r²SCAN+rVV10 run on Sb2S3 [P21/m], sheet, 1 layer finished: E_f = -0.22 eV/atom
MACE-MPA-0 (machine-learned potential) run on Ni3Sn [Pmmn] finished: E_f = -0.17 eV/atom [experiment: Ni3Sn (LT, P63/mmc): formation enthalpy -93.8 kJ/mol, or -0.243 eV/atom (298 K)]
MACE-MPA-0 (machine-learned potential) run on SnTeO5 [C2/c] finished: E_f = -1.18 eV/atom
SevenNet-0 (machine-learned potential) run on Cs6P2Se5S [Cm] finished: E_f = -0.93 eV/atom
PET-OMAD-S+D3(BJ) (machine-learned potential) run on ZnHg2STe2 [I-4m2] finished: E_f = -0.18 eV/atom
LDA run on TaHf3S2Te6 [P2/m] (remark: doubtful: it includes the strain energy of another functional's geometry) finished: E_f = -0.87 eV/atom
r2SCAN run on Li2SiSe2S [Cmc21] finished: E_f = -1.06 eV/atom
r2SCAN run on CsAlH2 [Cmcm] finished: E_f = -0.27 eV/atom